First-principles data

Within HSE06+D3, orthorhombic Br1 Cl1 Lu1 Sc1 Te2 (space group Pmm2, orthorhombic) (+3% biaxial strain in the (001) plane, other dimensions held) is found to have a calculated smallest direct gap of 2.025 eV, an energy difference ΔE with respect to the unstrained lattice of 16.61 meV/atom and an average in-plane normal stress (+ tensile, − compressive) of 2.553 GPa.

Within r2SCAN-L, orthorhombic As1 P1 Si1 Zn1 (space group I212121, orthorhombic) is found to have a formation energy of -0.30 eV/atom.

tetragonal S2 V3 (space group I4/mmm, tetragonal) was studied in r2SCAN+D3(BJ) (remark: without LO-TO splitting), where its highest phonon wavenumber at q = 0 (without LO–TO splitting) equals 416 cm^-1.

monoclinic As1 I4 Sb3 Te4 (space group Cm, monoclinic) was studied in LDA (remark: doubtful: it includes the strain energy of another functional's geometry), where its formation energy equals -0.35 eV/atom.

rhombohedral ordered Ga0.5Al0.5N (space group R-3m, rhombohedral) was studied in PBEsol, where its lowest q = 0 optical phonon frequency ν_opt (minus sign if imaginary) equals 134.3 cm^-1, its average κ_L at 300 K equals 11.87 W/(m·K), its in-plane (⊥ c) lattice thermal conductivity at 300 K equals 13.55 W/(m·K), its lattice thermal conductivity κ_L along c at 300 K equals 8.502 W/(m·K) and its average κ_L at 300 K (isotopically pure) equals 11.93 W/(m·K).

tetragonal rubidium niobate (space group P4mm, tetragonal) was studied in r2SCAN, where its ρ equals 4.637 g/cm3, its average distance from each atom to its closest neighbor equals 2.083 Å and its average distance between Rb and its 12 nearest neighbours equals 3.213 Å.

orthorhombic Lu1 N3 W1 (space group Ama2, orthorhombic) was studied in r2SCAN, where its volume equals 14.2 Å³ per atom.

rhombohedral Ce1 Na1 S2 (space group R-3m, rhombohedral) (on the lattice of NaCeSe2) was studied in PBEsol, where its average distance from each atom to its closest neighbor equals 2.931 Å and its mean S-site bond distance (CN = 6) equals 2.992 Å.

Within PBEsol, trigonal Ba1 F6 Ni1 Zn1 (space group P312, trigonal) is found to have a volume of 15.1 Å³ per atom.

Within PBEsol, triclinic ordered KI1.5Cl0.5 (space group P-1, triclinic) is found to have a θ_D^el of 102.9 K.

cubic Ge1 La3 (space group Pm-3m, cubic) (on the lattice of La3Sn) was studied in HSE06, where its N(E) within ~0.2 eV of E_F equals 1.092 states/eV per atom.

Within LC-ωPBE, Tl2SBr5Cl (space group I4mm) (remark: doubtful: the cell and its end members may not have kept one structure) is found to have an energy relative to the composition-weighted average of Tl2SCl6 and Tl2SBr6 in their Fm-3m forms of 2.002 meV/atom.

TiWSSe3 (space group P3m1) was studied in rev-vdW-DF2, where its N(E) within ~0.2 eV of E_F equals 0.294 states/eV per atom.

K2Pb2S3 (space group C2/m) was studied in BEEF-vdW, where its volume equals 34.7 Å³ per atom.

Within PET-OMat-S (machine-learned potential), Sr2LaSi6 (space group P6/mmm) is found to have a lowest q = 0 optical phonon frequency ν_opt (minus sign if imaginary) of -83.72 cm^-1.

tetragonal ordered GaP0.2Sb0.8 (space group I-4, tetragonal) was studied in PBEsol, where its formation energy equals -0.16 eV/atom.